Simulation summary

crystal, symmetry, case, functional, remark, result
In6GaAlN8, Cm, "neutral In vacancy (site 6 of 6), 32-atom cell", DFT-LDA, -, M_tot per cell 2.908 Bohr magnetons; maximum site-projected spin moment 0.454 Bohr magnetons
In3Pt2Sr(110) surface, "Cmcm, no. 63", thickness t = 20.2 Å, DFT (r2SCAN), -, mean nearest-neighbour (NN) spacing 2.815 angstrom; film thickness (nucleus to nucleus) 19.26 angstrom; minimum nearest-neighbour distance 2.693 angstrom
GeSb2SeTe3, Pm, "P substituting for Se (3-fold site), 1 in 4", DFT-LDA, -, theoretical highest occupied to lowest unoccupied eigenvalue gap 0.000 eV
Al3GaP3Sb, "P3m1, no. 156", "V_{Ga} (q = 0), supercell size: 32 atoms", WC, "doubtful: the moment doesn't fit the electron count, so bands are partly filled on this k-mesh", M_tot per cell 0.872 Bohr magnetons; maximum site-projected spin moment 0.493 Bohr magnetons
Sn2Cd2PAs3, "C2, no. 5", -, DFT (r2SCAN), -, lattice parameter a 13.34 angstrom; b 6.108 angstrom; unit-cell edge length c 6.077 angstrom
WV3Zr2, "R-3m, no. 166", "Vac_{Zr} (q = 0), supercell size: 24 atoms", r2SCAN+D3(BJ)-ATM+SOC, -, density of states N(E) averaged over approximately EF ± 0.4 eV 1.329 states/eV per atom
Ni3ZrGe2, "P63/mmc, no. 194", "V_{Zr} (q = 0), supercell size: 36 atoms", DFT-LDA, -, density of states N(E) averaged over approximately EF ± 0.4 eV 0.631 states/eV per atom
AlCuAgMn, "F-43m, no. 216", -, PBEsol+DMFT, -, long-time d-shell moment in the paramagnet (maximum over sites) 3.492 Bohr magnetons; highest instantaneous on-site magnetic moment of the d electrons 3.629 Bohr magnetons